r2SCAN meta-GGA run on (110)-oriented monoclinic Eu3Al2P4 surface (space group C2/c, no. 15), outermost layer AlP, subsurface Eu finished: moment within spheres of topmost atoms (Eu) = 6.84 μB